{"formula": "ZrNb3Al2C2", "sg": "P3m1", "xc": "PET-OMAD-S (machine-learned potential)", "shear modulus (Hill average) [GPa]": 100.7, "Young's modulus (Hill average) [GPa]": 246.4, "elastic constant C11 [GPa]": 266.5, "elastic constant C12 [GPa]": 76.49, "elastic constant C13 [GPa]": 95.37, "elastic constant C33 [GPa]": 271.4}
{"formula": "C1 Mn6 N2", "sg": "No. 162", "xc": "MACE-MPA-0 (machine-learned potential)", "shear modulus (Hill average) [GPa]": 87.74, "Young's modulus (Hill average) [GPa]": 201.8, "elastic constant C11 [GPa]": 202.7, "elastic constant C12 [GPa]": 38.43, "elastic constant C13 [GPa]": 42.99, "elastic constant C33 [GPa]": 210.3}
{"formula": "Gd3Pd3CdSn2", "sg": "Amm2", "xc": "PET-OMat-S (machine-learned potential)", "shear modulus (Hill average) [GPa]": 28.08, "Young's modulus (Hill average) [GPa]": 75.60, "highest zone-centre vibration of the computed cell [cm⁻¹]": 158.0, "energy of mixing from GdPdSn and GdPdCd in the P-62m structure [meV/atom]": 5.005, "Poisson's ratio (Hill average)": 0.346, "longitudinal speed of sound in a polycrystal [km/s]": 3.581}
{"formula": "Cd1 Hg2 Se2 Te1", "sg": "No. 36", "xc": "Stillinger-Weber (force field)", "shear modulus (Hill average) [GPa]": 19.77, "Young's modulus (Hill average) [GPa]": 52.23, "Poisson's ratio (Hill average)": 0.321, "longitudinal speed of sound in a polycrystal [km/s]": 3.181, "transverse speed of sound in a polycrystal [km/s]": 1.634, "elastic Debye temperature [K]": 175.6}
{"formula": "Al2 Co1 Ga2 Ru1 Sc3", "sg": "No. 6", "xc": "MACE-MPA-0 (machine-learned potential)", "shear modulus (Hill average) [GPa]": 56.68, "Young's modulus (Hill average) [GPa]": 144.3, "highest zone-centre vibration of the computed cell [cm⁻¹]": 308.6, "energy of mixing from Sc3RuCoGa4 and Sc3RuCoAl4 in the P-6 structure [meV/atom]": -22.18, "Poisson's ratio (Hill average)": 0.273, "longitudinal speed of sound in a polycrystal [km/s]": 5.777}
{"formula": "Ge1 Hf4 Si3", "sg": "No. 221", "xc": "PET-OMAD-S (machine-learned potential)", "shear modulus (Hill average) [GPa]": 50.41, "Young's modulus (Hill average) [GPa]": 133.0, "highest zone-centre vibration of the computed cell [cm⁻¹]": 346.4, "energy of mixing from HfSi and HfGe in the Fm-3m structure [meV/atom]": 2.736, "Poisson's ratio (Hill average)": 0.319}
{"formula": "Co5 Ir1 Pt1 Rh1 Ru2", "sg": "No. 8", "xc": "MACE-MPA-0 (machine-learned potential)", "shear modulus (Hill average) [GPa]": 130.9, "Young's modulus (Hill average) [GPa]": 333.1, "highest zone-centre vibration of the computed cell [cm⁻¹]": 221.5, "energy of mixing from Ru2Ir2Co5Pt and Ru2Rh2Co5Pt in the C2/m structure [meV/atom]": -0.025, "Poisson's ratio (Hill average)": 0.272, "longitudinal speed of sound in a polycrystal [km/s]": 5.752}
{"formula": "As2 Cs1 Ru2", "sg": "No. 139", "xc": "SevenNet-0 (machine-learned potential)", "shear modulus (Hill average) [GPa]": 15.63, "Young's modulus (Hill average) [GPa]": 41.15, "elastic constant C11 [GPa]": 79.10, "elastic constant C12 [GPa]": 42.02, "elastic constant C13 [GPa]": 20.69, "elastic constant C33 [GPa]": 40.90}
{"formula": "CsRbH2Br2Cl2", "sg": "C2", "xc": "vdW-DF-cx", "shear modulus (Hill average) [GPa]": 5.45, "Young's modulus (Hill average) [GPa]": 14.40, "highest zone-centre vibration of the computed cell [cm⁻¹]": 1203, "energy of mixing from CsRbH2Cl4 and CsRbH2Br4 in the I422 structure [meV/atom]": 1.187, "Poisson's ratio (Hill average)": 0.321, "longitudinal speed of sound in a polycrystal [km/s]": 2.569}
{"formula": "Ba2 Ca1 La1 Te4", "sg": "No. 10", "xc": "PET-OMAD-S (machine-learned potential)", "shear modulus (Hill average) [GPa]": 19.28, "Young's modulus (Hill average) [GPa]": 49.51, "Poisson's ratio (Hill average)": 0.284, "longitudinal speed of sound in a polycrystal [km/s]": 3.408, "transverse speed of sound in a polycrystal [km/s]": 1.873, "elastic Debye temperature [K]": 187.5}
{"formula": "Co8 Cu2 Ni1", "sg": "No. 12", "xc": "PET-OMat-S (machine-learned potential)", "shear modulus (Hill average) [GPa]": 82.93, "Young's modulus (Hill average) [GPa]": 215.8, "highest zone-centre vibration of the computed cell [cm⁻¹]": 268.9, "Poisson's ratio (Hill average)": 0.301, "longitudinal speed of sound in a polycrystal [km/s]": 5.688, "transverse speed of sound in a polycrystal [km/s]": 3.035}
{"formula": "Zr2Pd2AlSb", "sg": "I-42d", "xc": "SevenNet-l3i5 (machine-learned potential)", "shear modulus (Hill average) [GPa]": 36.28, "Young's modulus (Hill average) [GPa]": 99.33, "elastic constant C11 [GPa]": 175.3, "elastic constant C12 [GPa]": 101.9, "elastic constant C13 [GPa]": 101.1, "elastic constant C33 [GPa]": 178.0}
{"formula": "Bi1 Sb1 Se6 Sn2", "sg": "No. 146", "xc": "PET-OMAD-S+D3(BJ) (machine-learned potential)", "shear modulus (Hill average) [GPa]": 16.21, "Young's modulus (Hill average) [GPa]": 42.59, "highest zone-centre vibration of the computed cell [cm⁻¹]": 225.9, "energy of mixing from SnBiSe3 and SnSbSe3 in the R-3 structure [meV/atom]": 0.186, "Poisson's ratio (Hill average)": 0.314}
{"formula": "Bi1 Li1 Sr1", "sg": "No. 129", "xc": "DFT-r2SCAN", "shear modulus (Hill average) [GPa]": 23.21, "Young's modulus (Hill average) [GPa]": 56.00, "elastic constant C11 [GPa]": 69.77, "elastic constant C12 [GPa]": 12.07, "elastic constant C13 [GPa]": 20.95, "elastic constant C33 [GPa]": 42.55}
{"formula": "Co1 Ni4 Pt5", "sg": "No. 123", "xc": "SevenNet-0 (machine-learned potential)", "shear modulus (Hill average) [GPa]": 75.09, "Young's modulus (Hill average) [GPa]": 204.5, "elastic constant C11 [GPa]": 370.9, "elastic constant C12 [GPa]": 149.3, "elastic constant C13 [GPa]": 214.2, "elastic constant C33 [GPa]": 319.9}
{"formula": "As1 Ga4 In4 P7", "sg": "No. 8", "xc": "PET-OMAD-S (machine-learned potential)", "shear modulus (Hill average) [GPa]": 34.09, "Young's modulus (Hill average) [GPa]": 87.65, "Poisson's ratio (Hill average)": 0.286, "Vickers hardness (empirical estimate) [GPa]": 5.147}